First-principles data

| compound | functional | remark | adatom adsorption energy E_ads (gas-phase atom as zero, negative if bound) [eV] |
|---|---|---|---|
| single Mo adatom on W_1ML/Mo(110) (pseudomorphic) | GGA-PBEsol | the same calculation in r2SCAN+rVV10 missed its lab check on metal adatoms; the added element's arrangement is assumed | -6.215 |
| single W adatom on 1 ML pseudomorphic Au/Ru(0001) | r²SCAN+rVV10 | this method missed its lab check on metal adatoms; the adatom is metastable, as it's lower once it enters or rearranges the surface; functionals disagree on its spin; the added element's arrangement is assumed | -2.679 |
| single Ru adatom on W-substituted Ta(110) (W in 1/4 of the top layer) | RPBE | the same calculation in r2SCAN+rVV10 missed its lab check on metal adatoms; the added element's arrangement is assumed | -6.474 |
| single adsorbed Cu atom on Cu(111) surface-alloyed with Pb to 25% of the top layer | GGA-PBEsol | the same calculation in r2SCAN+rVV10 missed its lab check on metal adatoms; the added element's arrangement is assumed | -3.164 |
| single Mo adatom on 1 ML pseudomorphic Cu/Co(0001) | RPBE | the same calculation in r2SCAN+rVV10 missed its lab check on metal adatoms; the added element's arrangement is assumed | -2.200 |
| a single Ru adatom on monolayer MoS2 | HSE06+D3(BJ)//r²SCAN+rVV10 | the same calculation in r2SCAN+rVV10 missed its lab check on metal adatoms | -2.693 |
| lone Ir adatom on Ir(111) precovered with 0.25 ML of N | GGA-PBEsol | the same calculation in r2SCAN+rVV10 missed its lab check on metal adatoms; the added element's arrangement is assumed | -6.749 |
| a single Al adatom on Al(111) | RPBE | the same calculation in r2SCAN+rVV10 missed its lab check on metal adatoms | -2.454 |
| a single Ru adatom on W(110) with Zn in a quarter of its top layer | RPBE | the same calculation in r2SCAN+rVV10 missed its lab check on metal adatoms; the added element's arrangement is assumed | -6.056 |
| a single Mo adatom on two layers of pseudomorphic Ru on Rh(111) | r²SCAN+rVV10 | this method missed its lab check on metal adatoms; the slab's magnetism may be an artefact; the added element's arrangement is assumed | -4.822 |
| a single Bi adatom on Ag(111) | r²SCAN+rVV10 | this method missed its lab check on metal adatoms | -2.435 |